Simulation summary

Ti-O bond breaking by H₃PO₄(aq) in TiO₂ modeled as a TiF₃-OTi(OH)₃ cluster, 3 additional explicit water molecules, 1 M etchant, pathway in which the metal first binds the incoming group by ωB97M-V/C-PCM//B3LYP-D4 (remark: this method missed its lab check; includes the metal's uptake of water; the metal may hold too few waters; forms with a further bridge, which can be much lower, were left out) -> Gibbs free energy of association of the separated reactants into the reactant complex at 25 °C -51.5 kJ mol⁻¹, Gibbs free energy change at 25 °C from the separated reactants to transition state 1 (Ti-O bond-forming step) -28.5 kJ mol⁻¹, relative free energy ΔG of IM1 at 25 °C (bond still intact, new ligand other than water at the metal centre, separated reactants taken as zero) -75.2 kJ mol⁻¹, Gibbs energy ΔG of transition state 2 (transfer of hydrogen) relative to the infinitely separated reactants at 25 °C -47.2 kJ mol⁻¹, free energy of intermediate 2, with the bond unbroken and a new non-aqua ligand on the metal centre, relative to the isolated reactants at 25 °C -60.2 kJ mol⁻¹, ΔG(TS3, Ti–O cleavage) vs. separated reactants at 25 °C -22.9 kJ mol⁻¹
Sn-O bond breaking by HCl(aq) in SnO₂ modeled as a SnF₃-OSn(OH)₃ cluster, 3 more waters included explicitly, 1 mol dm⁻³ etchant with its components already associated, metal first takes up the new ligand by ωB97M-V/C-PCM//B3LYP-D4 (remark: this method missed its lab check; includes the metal's uptake of water; the metal may hold too few waters; forms with a further bridge, which can be much lower, were left out) -> Gibbs free energy of association of the separated reactants into the reactant complex at 25 °C -151.0 kJ mol⁻¹, Gibbs free energy change at 25 °C from the separated reactants to transition state 1 (Sn-Cl bond-forming step) -116.5 kJ mol⁻¹, ΔG of the intermediate vs. separated reactants (bond intact, new ligand other than H2O on the metal, 25 °C) -220.6 kJ mol⁻¹, Gibbs energy of the Sn–O cleavage transition state (TS2) at 25 °C measured from the reactants at infinite separation -147.4 kJ mol⁻¹, free energy of the product complex with respect to the isolated reactants at 25 °C -173.0 kJ mol⁻¹
the aqueous cleavage of the Si-C bond of Si(OH)3-CH3 (a cluster model of a low-k organosilicate) by HF2⁻, 1 further explicit water, etchant at 1 mol/L, associative path by PBE0-D3(BJ)/SMD//B3LYP-D4 (remark: this method missed its lab check; with so few waters the separated reactants lie too high, so the etchant seems too reactive) -> Gibbs free energy of association of the separated reactants into the reactant complex at 25 °C 6.2 kJ mol⁻¹, Gibbs free energy change at 25 °C from the separated reactants to transition state 1 (Si-F bond-forming step) 62.8 kJ mol⁻¹, Gibbs free energy of the intermediate (adduct) relative to the separated reactants at 25 °C 45.9 kJ mol⁻¹, G_rel(TS2) at 25 °C (Si–C bond rupture and H transfer, separated reactants = 0) 153.0 kJ mol⁻¹, free energy of the product complex with respect to the isolated reactants at 25 °C -76.6 kJ mol⁻¹
the aqueous cleavage of the Si-C bond of Si(OH)2F-CH3 (a cluster model of a low-k organosilicate) by water (helped by NH3), 3 further explicit waters, etchant at 1 mol/L, associative path by LC-ωPBE-D3(BJ)/SMD//B3LYP-D4 (remark: this method missed its lab check) -> Gibbs free energy of association of the separated reactants into the reactant complex at 25 °C 13.0 kJ mol⁻¹, free energy of TS1 (Si–O formation with H transfer) relative to the isolated reactants at 25 °C 48.7 kJ mol⁻¹, Gibbs free energy of the intermediate (adduct) relative to the separated reactants at 25 °C 33.1 kJ mol⁻¹, G_rel(TS2) at 25 °C (Si–C bond rupture and H transfer, separated reactants = 0) 157.3 kJ mol⁻¹, free energy of the product complex with respect to the isolated reactants at 25 °C -74.6 kJ mol⁻¹
Ge-Ge bond oxidation by aqueous H₂O₂ in wet etching of germanium (modeled as a Ge(OH)F₂-GeH₃ cluster), 1 M etchant, +3 explicit H2O, multi-step oxidation by ωB97M-V/SMD//B3LYP-D4 (remark: this method missed its lab check) -> Gibbs free energy of association of the separated reactants into the reactant complex at 25 °C 28.3 kJ mol⁻¹, ΔG_TS1 relative to infinitely separated reactants (Ge-O made, Ge-Ge broken, 2 H transferred), 25 °C 69.2 kJ mol⁻¹, Gibbs energy of the first intermediate relative to the separated reactants (with the bond broken and nothing in its place, 25 °C) 35.3 kJ/mol, free energy of INT2 (bond broken, no replacement group bound) with respect to the isolated reactants at 25 °C 24.7 kJ mol⁻¹, Gibbs energy of the third transition state relative to the separated reactants (Ge-O forms, O-O breaks and 3 H transfers, 25 °C) 111.1 kJ/mol, free energy of the product complex with respect to the isolated reactants at 25 °C -343.4 kJ mol⁻¹
cleavage of the Ge–O bond by HCl in water for the Ge(OH)F₂-OSiH₃ cluster model of oxidized SiGe, microsolvated by 3 additional H2O, c(preassociated etchant) = 1 mol/L, associative path by ωB97M-V/C-PCM//B3LYP-D4 (remark: this method missed its lab check) -> Gibbs free energy of association of the separated reactants into the reactant complex at 25 °C 29.5 kJ mol⁻¹, Gibbs free energy change at 25 °C from the separated reactants to transition state 1 (Ge-Cl bond-forming step) 30.0 kJ mol⁻¹, G(first intermediate, adduct) − G(separated reactants) at 25 °C -4.7 kJ mol⁻¹, Gibbs energy change from the separated reactants to transition state 2 (formation of the Ge–O bond accompanied by hydrogen transfer) at 25 °C 10.3 kJ mol⁻¹, ΔG(IM2) relative to isolated reactants (adduct, T = 25 °C) -22.3 kJ mol⁻¹, G(TS3, 2 H transfers) − ΣG(isolated reactants) at 25 °C 3.9 kJ mol⁻¹
OH⁻-mediated Ge–Si bond scission in the SiGe model cluster GeH₂(SiH₃)-SiH₃ in water, no further explicit solvent waters, etchant at 1 M, direct pathway, no adduct by LC-ωPBE-D3(BJ)/SMD//B3LYP-D4 (remark: this method missed its lab check; with so few waters the separated reactants lie too high, so the etchant seems too reactive) -> Gibbs free energy of association of the separated reactants into the reactant complex at 25 °C 18.4 kJ mol⁻¹, relative Gibbs energy ΔG of the intermediate (bond cleaved, incoming group bound to the central atom, 25 °C, separated reactants as zero) 66.1 kJ mol⁻¹, Gibbs energy ΔG of transition state 2 (transfer of hydrogen) relative to the infinitely separated reactants at 25 °C 86.6 kJ mol⁻¹, free energy of the product complex with respect to the isolated reactants at 25 °C 23.3 kJ mol⁻¹
wet-etch step in which aqueous H₃O⁺ breaks the Si-Br bond of Si(SiH₃)₃-Br (a model cluster for silicon previously etched with a halogen) by acid hydrolysis, extra explicit waters: 6, etchant: 1 M, mechanism: associative by r2SCAN-D4/SMD//B3LYP-D4 (remark: this method missed its lab check; probably too high, as the hydronium must stay beside the bond) -> Gibbs free energy of association of the separated reactants into the reactant complex at 25 °C 35.7 kJ mol⁻¹, first transition-state Gibbs energy referenced to infinitely separated reactants (silicon–oxygen bond formation and 2 hydrogen transfers, 25 °C) 33.6 kJ mol⁻¹, Gibbs free energy of the intermediate (adduct) relative to the separated reactants at 25 °C 32.3 kJ mol⁻¹, free-energy change from the separated reactants to the second transition state (Si–Br bond scission accompanied by hydrogen transfer) at 25 °C 36.9 kJ mol⁻¹, free energy of the product complex with respect to the isolated reactants at 25 °C 11.7 kJ mol⁻¹
cleavage of the Ge–Ge bond in the Ge cluster model Ge(GeH₃)(OH)₂-GeH₃ by aqueous OH⁻, extra explicit waters: 4, etchant: 1 M, mechanism: associative by ωB97M-V/C-PCM//B3LYP-D4 (remark: this method missed its lab check) -> Gibbs free energy of association of the separated reactants into the reactant complex at 25 °C -0.9 kJ mol⁻¹, free energy of TS1 (Ge–O formation with H transfer) relative to the isolated reactants at 25 °C 26.0 kJ mol⁻¹, G(first intermediate, adduct) − G(separated reactants) at 25 °C 12.5 kJ mol⁻¹, Gibbs free energy ΔG at 25 °C of the second transition state, in which the Ge–Ge bond breaks, referenced to infinitely separated reactants 39.5 kJ mol⁻¹, G_rel of intermediate 2 after bond scission and attachment of a new group to the center (25 °C, reference: separated reactants) 36.1 kJ mol⁻¹, relative Gibbs energy of the third transition state (hydrogen transfer, 25 °C, separated reactants = 0) 53.6 kJ mol⁻¹
the aqueous cleavage of the Si-Si bond of SiF3-SiH(SiH3)2 (a cluster model of silicon) by HF, 3 further explicit waters, etchant at 1 mol/L, associative path by r2SCAN-D4/SMD//B3LYP-D4 (remark: this method missed its lab check) -> Gibbs free energy of association of the separated reactants into the reactant complex at 25 °C 17.7 kJ mol⁻¹, free energy of TS1 (Si–F formation with H transfer) relative to the isolated reactants at 25 °C 25.3 kJ mol⁻¹, G(first intermediate, adduct) − G(separated reactants) at 25 °C -1.5 kJ mol⁻¹, Gibbs free energy ΔG at 25 °C of the second transition state, in which the Si–Si bond breaks, referenced to infinitely separated reactants 76.1 kJ mol⁻¹, G_rel of intermediate 2 after bond scission and attachment of a new group to the center (25 °C, reference: separated reactants) 67.4 kJ mol⁻¹, free energy of the product complex with respect to the isolated reactants at 25 °C -87.9 kJ mol⁻¹
Si–C scission (cluster: Si(OH)₂F-CH₃, model for: low-k SiCOH, etchant: aq. HF with H₃O⁺), microsolvated by 3 additional H2O, c(preassociated etchant) = 1 mol/L, associative path by r2SCAN-D4/SMD//B3LYP-D4 (remark: this method missed its lab check) -> Gibbs free energy of association of the separated reactants into the reactant complex at 25 °C 22.0 kJ mol⁻¹, free energy of TS1 (Si–F formation with H transfer) relative to the isolated reactants at 25 °C 54.9 kJ mol⁻¹, Gibbs free energy of the intermediate (adduct) relative to the separated reactants at 25 °C 38.6 kJ mol⁻¹, G_rel(TS2) at 25 °C (Si–C bond rupture and H transfer, separated reactants = 0) 135.9 kJ mol⁻¹, free energy of the product complex with respect to the isolated reactants at 25 °C -80.1 kJ mol⁻¹
Sc-O bond breaking by HF(aq) in Sc₂O₃ modeled as a Sc(OH)F(H₂O)-OSc(OH)₂(H₂O) cluster, 3 additional explicit water molecules, 1 M etchant, pathway in which the metal first binds the incoming group by r2SCAN-D4/SMD//B3LYP-D4 (remark: this method missed its lab check; includes the metal's uptake of water; the metal may hold too few waters; forms with a further bridge, which can be much lower, were left out) -> Gibbs free energy of association of the separated reactants into the reactant complex at 25 °C -93.7 kJ mol⁻¹, Gibbs free energy change at 25 °C from the separated reactants to transition state 1 (Sc-F bond-forming step) -74.2 kJ mol⁻¹, ΔG of the intermediate vs. separated reactants (bond intact, new ligand other than H2O on the metal, 25 °C) -130.1 kJ mol⁻¹, Gibbs energy of the Sc–O cleavage transition state (TS2) at 25 °C measured from the reactants at infinite separation -88.6 kJ mol⁻¹, free energy of the product complex with respect to the isolated reactants at 25 °C -101.9 kJ mol⁻¹
oxidation of the Si-Si linkage in Si(OH)₃-SiH₂OH (a molecular model of silicon) in aqueous media with H₂O₂ as the oxidant, 1 M etchant, +3 explicit H2O, multi-step oxidation by PBE0-D3(BJ)/SMD//B3LYP-D4 (remark: this method missed its lab check) -> Gibbs free energy of association of the separated reactants into the reactant complex at 25 °C 7.8 kJ mol⁻¹, first transition-state Gibbs energy referenced to infinitely separated reactants (silicon–oxygen bond formation and 2 hydrogen transfers, 25 °C) 71.0 kJ mol⁻¹, G(first intermediate, adduct) − G(separated reactants) at 25 °C 61.9 kJ mol⁻¹, ΔG(IM2) relative to isolated reactants (adduct, T = 25 °C) 52.3 kJ mol⁻¹, Gibbs energy of the third transition state relative to the separated reactants (Si-O forms, Si-Si breaks, O-O breaks and 2 H transfers, 25 °C) 82.6 kJ/mol, free energy of the product complex with respect to the isolated reactants at 25 °C -554.3 kJ mol⁻¹
OH⁻-mediated Si–O bond scission in the SiO₂ model cluster SiF₃-OSi(OH)₃ in water, extra explicit waters: 2, etchant: 1 M, mechanism: associative by PBE0-D3(BJ)/SMD//B3LYP-D4 (remark: this method missed its lab check) -> Gibbs free energy of association of the separated reactants into the reactant complex at 25 °C -33.6 kJ mol⁻¹, free energy of TS1 (Si–O formation with H transfer) relative to the isolated reactants at 25 °C -19.9 kJ mol⁻¹, G(first intermediate, adduct) − G(separated reactants) at 25 °C -93.3 kJ mol⁻¹, ΔG(IM2) relative to isolated reactants (adduct, T = 25 °C) -51.9 kJ mol⁻¹, Gibbs free energy of the third transition state (Si–O cleavage with 2 H transfers) relative to the separated reactants at 25 °C -19.5 kJ mol⁻¹, free energy of the product complex with respect to the isolated reactants at 25 °C -88.5 kJ mol⁻¹
Si–N bond-breaking reaction in the etching of SiCN by aqueous HF₂⁻ with NH₄⁺, modeled by the Si(CH₃)₃-NHSiH₃ cluster, adduct-free direct pathway, 1 M etchant as a preformed complex, 3 added explicit waters by ωB97M-V/SMD//B3LYP-D4 (remark: this method missed its lab check) -> Gibbs free energy of association of the separated reactants into the reactant complex at 25 °C 29.2 kJ mol⁻¹, Gibbs energy of activation Δ‡G at 25 °C referenced to the separated reactants (Si–F bond making, Si–N bond breaking) 62.3 kJ mol⁻¹, free energy of the product complex with respect to the isolated reactants at 25 °C -8.7 kJ mol⁻¹
cleavage of the In–N bond by aqueous F⁻ in the In(OH)F(H₂O)-NHIn(OH)₂(H₂O) cluster model of InN, 3 additional explicit water molecules, 1 M etchant, pathway in which the metal first binds the incoming group by ωB97M-V/SMD//B3LYP-D4 (remark: this method missed its lab check; includes the metal's uptake of water; the metal may hold too few waters; forms with a further bridge, which can be much lower, were left out) -> Gibbs free energy of association of the separated reactants into the reactant complex at 25 °C -27.4 kJ mol⁻¹, Gibbs free energy of the first transition state (In-F bond formation and In-O bond cleavage) relative to the separated reactants at 25 °C -2.9 kJ mol⁻¹, ΔG of the intermediate vs. separated reactants (bond intact, new ligand other than H2O on the metal, 25 °C) -31.0 kJ mol⁻¹, free energy of the product complex with respect to the isolated reactants at 25 °C -42.9 kJ mol⁻¹
InCl₂(H₂O)-NH₂ + Br₂ reaction in water (In–N bond oxidation, cluster model of InN), 1 M etchant, +3 explicit H2O, multi-step oxidation by ωB97M-V/C-PCM//B3LYP-D4 (remark: this method missed its lab check; includes the metal's uptake of water; the metal may hold too few waters) -> Gibbs free energy of association of the separated reactants into the reactant complex at 25 °C -6.9 kJ mol⁻¹, Gibbs energy of the first intermediate relative to the separated reactants, with the bond whole and no new group other than water on the metal, 25 °C -16.8 kJ mol⁻¹, ΔG of INT2 relative to the separated reactants (bond intact, oxidant cleaved, no new non-water ligand on the metal, 25 °C) -36.5 kJ mol⁻¹, Gibbs free energy of TS3 (In-Br bond formation) relative to the separated reactants at 25 °C -7.8 kJ mol⁻¹, Gibbs energy of the third intermediate relative to the separated reactants (with the bond whole and a new group other than water on the metal after the oxidant has split, 25 °C) -51.8 kJ/mol, relative Gibbs energy of TS4 (In-N bond breaking, 25 °C, separated reactants set to zero) -14.5 kJ mol⁻¹
aqueous reaction Si(NHSiH₃)F₂-NHSiH₃ + HF + HCl (Si–N cleavage, silicon nitride cluster model), microsolvated by 3 additional H2O, c(preassociated etchant) = 1 mol/L, associative path by r2SCAN-D4/SMD//B3LYP-D4 (remark: this method missed its lab check) -> Gibbs free energy of association of the separated reactants into the reactant complex at 25 °C 25.0 kJ mol⁻¹, free energy of TS1 (Si–F formation with H transfer) relative to the isolated reactants at 25 °C 39.4 kJ mol⁻¹, G(first intermediate, adduct) − G(separated reactants) at 25 °C -15.6 kJ mol⁻¹, ΔG(IM2) relative to isolated reactants (adduct, T = 25 °C) -15.1 kJ mol⁻¹, ΔG‡ of TS2 (2 H transfers) measured from the separated reactants at 25 °C -6.2 kJ mol⁻¹, ΔG(INT3, adduct) vs. separated reactants at 25 °C -11.4 kJ mol⁻¹
cleavage of the In–O bond by aqueous F⁻ in the In(OH)₂(H₂O)-OIn(OH)₂(H₂O) cluster model of In₂O₃, 3 additional explicit water molecules, 1 M etchant, pathway in which the metal first binds the incoming group by PBE0-D3(BJ)/SMD//B3LYP-D4 (remark: this method missed its lab check; includes the metal's uptake of water; the metal may hold too few waters; forms with a further bridge, which can be much lower, were left out) -> Gibbs free energy of association of the separated reactants into the reactant complex at 25 °C -24.1 kJ mol⁻¹, Gibbs free energy change at 25 °C from the separated reactants to transition state 1 (In-F bond-forming step) 2.8 kJ mol⁻¹, ΔG of the intermediate vs. separated reactants (bond intact, new ligand other than H2O on the metal, 25 °C) -29.3 kJ mol⁻¹, Gibbs energy of the In–O cleavage transition state (TS2) at 25 °C measured from the reactants at infinite separation 2.7 kJ mol⁻¹, free energy of the product complex with respect to the isolated reactants at 25 °C -3.7 kJ mol⁻¹
aqueous cleavage of the Si-C bond of SiF₃-CH₂OH (a cluster model of a low-k film, as made or after a plasma) by acid hydrolysis with H₃O⁺, extra explicit waters: 3, etchant: 1 M, mechanism: associative by ωB97M-V/C-PCM//B3LYP-D4 (remark: this method missed its lab check; probably too high, as the hydronium must stay beside the bond) -> Gibbs free energy of association of the separated reactants into the reactant complex at 25 °C 39.6 kJ mol⁻¹, first transition-state Gibbs energy referenced to infinitely separated reactants (silicon–oxygen bond formation and 2 hydrogen transfers, 25 °C) 79.1 kJ mol⁻¹, Gibbs free energy of the intermediate (adduct) relative to the separated reactants at 25 °C 59.7 kJ mol⁻¹, G(TS2) − G(separated reactants), Si–O forming, Si–C breaking, H transfer, 25 °C 184.7 kJ mol⁻¹, free energy of the product complex with respect to the isolated reactants at 25 °C -64.6 kJ mol⁻¹
the aqueous cleavage of the Sc-O bond of ScCl2(H2O)-OSc(OH)2(H2O) (a cluster model of Sc2O3) by HCl, 3 further explicit waters, etchant at 1 mol/L, its parts already together, a path on which the metal first binds the new group by r2SCAN-D4/SMD//B3LYP-D4 (remark: this method missed its lab check; includes the metal's uptake of water; the metal may hold too few waters; forms with a further bridge, which can be much lower, were left out) -> Gibbs free energy of association of the separated reactants into the reactant complex at 25 °C -110.5 kJ mol⁻¹, Gibbs free energy change at 25 °C from the separated reactants to transition state 1 (Sc-Cl bond-forming step) -95.9 kJ mol⁻¹, ΔG of the intermediate vs. separated reactants (bond intact, new ligand other than H2O on the metal, 25 °C) -130.3 kJ mol⁻¹, Gibbs energy of the Sc–O cleavage transition state (TS2) at 25 °C measured from the reactants at infinite separation -78.2 kJ mol⁻¹, free energy of the product complex with respect to the isolated reactants at 25 °C -102.1 kJ mol⁻¹
acid attack by aqueous H₃O⁺ on Si(OH)₃-OH that hydrolyzes its Si-O bond, no explicit water beyond the model, etchant concentration 1 mol·L⁻¹, associative mechanism by ωB97M-V/C-PCM//B3LYP-D4 (remark: this method missed its lab check; with so few waters the separated reactants lie too high, so the etchant seems too reactive) -> Gibbs free energy of association of the separated reactants into the reactant complex at 25 °C -12.8 kJ mol⁻¹, Gibbs free energy change at 25 °C from the separated reactants to transition state 1 (Si-O bond-forming step) 26.3 kJ mol⁻¹, Gibbs free energy of the intermediate (adduct) relative to the separated reactants at 25 °C 8.4 kJ mol⁻¹, Gibbs energy of the Si–O cleavage transition state (TS2) at 25 °C measured from the reactants at infinite separation 25.9 kJ mol⁻¹, free energy of the product complex with respect to the isolated reactants at 25 °C -12.2 kJ mol⁻¹
aqueous cleavage of the Sn-O bond of Sn(OH)3-OSn(OH)2CH3 (a cluster model of a tin-oxo resist) by F⁻, 3 additional explicit water molecules, 1 M etchant, pathway in which the metal first binds the incoming group by ωB97M-V/SMD//B3LYP-D4 (remark: this method missed its lab check; includes the metal's uptake of water; the metal may hold too few waters; forms with a further bridge, which can be much lower, were left out) -> Gibbs free energy of association of the separated reactants into the reactant complex at 25 °C -48.9 kJ mol⁻¹, Gibbs energy of the Sn–O cleavage transition state (TS2) at 25 °C measured from the reactants at infinite separation -29.4 kJ mol⁻¹, free energy of the product complex with respect to the isolated reactants at 25 °C -46.1 kJ mol⁻¹
the aqueous cleavage of the V-O bond of VO(OH)2-OVO(OH)2 (a cluster model of V2O5) by acid hydrolysis with H3O⁺, 3 further explicit waters, etchant at 1 mol/L, hydrolysis by ωB97M-V/C-PCM//B3LYP-D4 (remark: this method missed its lab check; includes the metal's uptake of water; the metal may hold too few waters; forms with a further bridge, which can be much lower, were left out) -> Gibbs free energy of association of the separated reactants into the reactant complex at 25 °C 39.5 kJ mol⁻¹, free energy of the product complex with respect to the isolated reactants at 25 °C 60.2 kJ mol⁻¹